DFT results

rev-vdW-DF2 predicts that HCHO on Al/Co-terminated CoAl(110) has a minimum adsorbate–surface C–Co distance of 2.01 Å, a minimum adsorbate–surface C–Al distance of 2.51 Å, a minimum adsorbate–surface H–Co distance of 1.64 Å, a minimum adsorbate–surface O–Al distance of 1.92 Å, a minimum adsorbate–surface O–Co distance of 2.01 Å and a longest carbon-hydrogen bond length in the adsorbate of 1.23 Å.